rhombohedral C1 N1 Nb1 Ti1 (space group R3m, #160) by rev-vdW-DF2 -> electronic DOS in a window of about ±0.2 eV centered on the Fermi energy 0.353 states/eV per atom, average v_F 6.116 10⁵ m/s
CoNiGeSi (space group Pmc21), +1.5% uniaxial strain along [100] by PBE -> electronic DOS in a window of about ±0.2 eV centered on the Fermi energy 0.339 states/eV per atom, strain energy per atom 0.287 meV/atom, uniaxial stress σ (positive in tension) 0.413 GPa
orthorhombic O5 V1 W1 (space group Amm2, #38), cell parameters taken from IrWO5 by r2SCAN -> electronic DOS in a window of about ±0.2 eV centered on the Fermi energy 0.254 states/eV per atom, near-E_F spin polarization 89.32 %, maximum site-projected spin moment 0.988 μ_B
trigonal Ag1 Cu1 Sn2 (space group P-3m1, #164) by PBEsol -> electronic DOS in a window of about ±0.2 eV centered on the Fermi energy 0.360 states/eV per atom, average v_F 10.24 10⁵ m/s